Task: estimate the transition-state theory on ωB97M-V//r2SCAN+rVV10 result for butanethiol adsorbed on alpha-cristobalite SiO2(101) with 4.9 surface OCH3 sites/nm² (lateral cell area: 1.63 nm²) (remark: not checked against measurements).
Answer: log10 k_des (k_des in s⁻¹) for desorption of the intact molecule at 150 °C 11.9 and log10 k_des (k_des in s⁻¹) for desorption of the intact molecule at 250 °C 12.9